Simulation summary

At the DFT (LDA) level, Na5LiBi2O8 (No. 65) shows an electron effective mass of 0.43 m_e.
According to DFT (LDA), the (0 0 1) surface plane of KLiCu2Br4 (No. 23) (t_film = 12.5 Å) (remark: doubtful: it includes the strain energy of another functional's geometry) has a surface energy of 0.26 J/m2.